bare MgO(100), ordered monolayer of the alcohol C4H10O (R-OH → RO* + H*, R = butyl, H* on a surface anion), 4.55 molecules per nm², 2 per cell
functional: optB88-vdW on rev-vdW-DF2 geometries
remark: this kind of calculation missed its lab check; such changes were mostly too negative; protons moved, so the layer isn't quite the equation's product
change in work function on coating (the step in the vacuum level, with no band bending): 0.04 eV

amorphous Ga-Zn mixed oxide with a molar Ga-to-Zn ratio of 1:1, Zn atom (bonded to 4 O; 3.10 Å from the defect) at interstitial H (charge -1; as H on metal; nearest metals Zn at 1.6 Å, Ga at 2.1 Å, Ga at 2.4 Å, Zn at 3.0 Å and Zn at 3.1 Å)
functional: r2SCAN
remark: such values missed their lab check; a learned potential made the glass; usually not the lowest form at this charge
quadrupole coupling C_Q of ⁶⁷Zn: 32.6 MHz
field-gradient asymmetry η: 0.61

Al(CH3)3* + RuCl2(CO)3* -> Al(CH3)3Cl* + RuCl(CO)3* on Al/Ru-terminated RuAl (110)
functional: RPBE//rev-vdW-DF2
remark: this method puts whole depositions too far uphill
reaction energy (each species adsorbed separately): 0.28 eV

wurtzite gallium nitride, Ga-site B paired with Ga-site Al (B_{Ga}–Al_{Ga}), charge +1, spin 1/2, about Cs symmetry, nucleus: N with 1 Al at 1.89 Å and 2 Ga at 1.94 Å, with the most spin
functional: r2SCAN on HSE06 geometries
remark: in a test radical the isotropic part was over 25% off the all-electron value
isotropic ¹⁴N hyperfine coupling a: 51.5 MHz
axial ¹⁴N hyperfine coupling b (A∥ = a + 2b): 35.8 MHz

Zr located at the Σ5 (001) twist grain boundary of bcc Mo, one solute atom per 0.99 nm²
functional: r2SCAN
remark: not checked against measurements
free-surface segregation energy from a substitutional site in bulk Mo (negative if bound) (solute left where the cleavage finds it): -1.16 eV

orthorhombic molybdenum mononitride (Pnma), palladium impurity atoms dissolved, rich limits set by the pure elements or spontaneous vacancies, ignoring other compounds
functional: PBEsol on r2SCAN geometries
remark: not checked against measurements; the perfect host can distort, which makes this less sure; this route is in doubt
equilibrium activation energy of diffusion as an interstitial, from its most stable site (Mo-rich): 7.16 eV
equilibrium activation energy of diffusion as an interstitial, from its most stable site (N-rich): 8.23 eV

O_i near the a-Al2O3/a-In3GaZn2O8 interface, 6.2 Å into the amorphous In3GaZn2O8 from interface 2, bonded to 1 In + 2 O at charge +2, bonded to 2 In + 1 Zn at charge -2
functional: r2SCAN
remark: one site in one model; the defect moves or rebonds away from this site; its depth differs with its charge; the same calculation in HSE06 missed its lab check
effective correlation energy U (charge 0): 0.51 eV

gaseous W(CO)5(PMe3)⁺, doublet, cation of: pentacarbonyl(trimethylphosphine)tungsten
functional: ωB97X-D3(BJ)
Hirshfeld charge on the W atom: 0.09 e
least positive Hirshfeld charge on one carbonyl ligand: 0.09 e
most positive Hirshfeld charge on one carbonyl ligand: 0.11 e
Hirshfeld charge on the trimethylphosphine ligand: 0.46 e
Hirshfeld spin population on the W atom: 0.63
lowest Hirshfeld spin population on one carbonyl ligand: 0.06